Q: What does r2SCAN+rVV10 give for the band of the symmetric C-H stretch of CH3 bonded to Pt (2 modes per cell) at the reacting site after the step Pt(MeCp)Me3 → Pt(MeCp)Me2* + Me* on bare Ir(111) (1.0 nm² cell) (remark: not checked against measurements; other bonds also changed, which the equation doesn't show; the product may have lower forms)?
A: The infrared intensity (per cell, field normal to the surface) is 22 km/mol.

Q: What does rev-vdW-DF2 give for an ordered monolayer of the carboxylic acid C13H26O2 (R-COOH → RCOO* + ½ H2, R = dodecyl) on unmodified ruthenium (10-10) (surface density 4.36 molecules per nm², 1 in each cell) (remark: this kind of calculation missed its lab check)?
A: The monolayer thickness (from the uncoated surface's top atom to the molecules', not counting H) is 14.4 Å.

Task: estimate the r2SCAN meta-GGA result for an extra Ge atom in amorphous Ta2O5 (charge +4, mean over cells' lowest sites) (remark: this method missed its lab check; a learned potential made the glass).
Answer: distance from Ge to its nearest atom 1.76 Å

Task: estimate the r2SCAN meta-GGA result for a Zn atom (neighbours O at 1.95, 2.02 and 2.15 Å; H at 1.63 Å; nearest metal Zn at 3.09 Å; 1.63 Å from the defect) at two interstitial H from a split H2 (charge 0; as one H on metal and a hydroxyl; the metals nearest to either H are Zn at 1.6 Å, Zn at 1.7 Å, Zn at 2.5 Å, Zn at 2.5 Å and In at 2.7 Å) in In-Zn-O in the amorphous phase (In:Zn at. ratio 1:3) (remark: not checked against measurements; a learned potential made the glass; includes a lasting rearrangement of the glass; with the core hole its sign may differ).
Answer: initial-state Zn 1s binding-energy shift (relative to its element's mean in the defect-free film) 0.52 eV and initial-state Zn 1s binding-energy shift (relative to the same atom without the defect) 0.22 eV

Task: estimate the HSE06//r2SCAN+rVV10 result for the removal of one surface atom as SiI4(g) on 4H-SiC(000-1) with a full H monolayer on the surface C atoms, after 6.1 nm⁻² of the H have been replaced by I (0.98 nm² surface cell) (remark: not checked against measurements; an upper bound; on the hexagonally stacked one of this polytype's two terraces).
Answer: removal energy (at the easiest site found, with any ligands taken from the surface) 3.25 eV

Q: What does BEEF-vdW on rescaled rev-vdW-DF2 geometries give for substitutional Sc at a site 1.2 Å below the Rh(110) surface (remark: the same calculation in rev-vdW-DF2 missed its lab check on pure metals)?
A: The substitution energy (Sc taken from solid Sc, Rh returned to solid Rh) is -2.51 eV.

Q: What does dielectric-dependent r2SCAN hybrid on r2SCAN geometries give for interstitial Cu atom at the Te-core interstitial Frank partial in CdTe [F-43m] (Burgers vector b = 1/3⟨111⟩, dislocation line ∥ ⟨110⟩, stacking fault plane (111), most stable core found, defect spacing along the line 18.5 Å) (remark: the same calculation in r2SCAN missed its lab check in Si; the clean core has a lower form, which was corrected for; the core shifts or is rebuilt, so it depends on the defects' spacing; includes the potential of a charged line, which depends on the cell)?
A: The binding energy to the dislocation (positive if they attract, charge +1) is 1.08 eV.

Task: estimate the r2SCAN with a full core hole result for an O atom (neighbours In at 2.07 Å (which has 5 O), In at 2.13 Å (6 O), In at 2.24 Å (6 O), In at 2.29 Å (5 O)) in amorphous In-Ga-Zn oxide (In:Ga:Zn = 2:1:1) (defect-free, quenched sample 5, 1 eV broadening, energy scale calibrated to ZnO's measured peak) (remark: not checked against measurements; a learned potential made the glass).
Answer: peak cross-section of the O K-edge absorption (1st of 2 peaks) 1.09 Mb and peak cross-section of the O K-edge absorption (2nd of 2 peaks) 0.81 Mb

Task: estimate the HISS result for an Os-on-Ga substitution (OsGa) in AsGa (spin state with total moment 1 μB for defect charge 0 and 2 μB for defect charge -1) (remark: the spin is unsure; such values missed their lab check).
Answer: vertical emission energy if radiative (electron capture at charge 0) 0.23 eV, vertical photoionization energy (electron release from charge -1) 0.57 eV, vertical emission energy if radiative (hole capture at charge -1) 1.15 eV and vertical photoionization energy (hole release from charge 0) 1.49 eV

Q: What does r2SCAN meta-GGA give for a Zn atom (bonded to 4 O at 1.90 to 2.05 Å) in amorphous oxide with a metal composition of In:Ga:Zn = 4:1:1 (defect-free, melt-quenched sample 6) (remark: such values missed their lab check; a learned potential made the glass)?
A: The quadrupole coupling C_Q of ⁶⁷Zn is -14.6 MHz and the field-gradient asymmetry η is 0.31.

Q: What does r2SCAN+rVV10 give for monolayer ZrOF2 in the NbOI2 structure (lowest form kept from a search in a 1×2 cell, on the polar form's lattice, space group Pmma) (remark: not checked against measurements; it has no polar well; only roughly relaxed, and may have returned to the polar or another known form)?
A: The energy relative to the polar form is -165.00 meV per 8-atom cell, the magnitude of the electrostatic potential step across it is 0.00 V and the thickness between its outer atomic planes is 3.57 Å.

Q: What does r2SCAN-D4//ωB97X-D3(BJ) give for the gas-phase dissociative ionization e⁻ + VCp(OH) → VCp⁺ + OH + 2 e⁻ (remark: not checked against measurements)?
A: The thermochemical threshold energy at 0 K is 11.08 eV.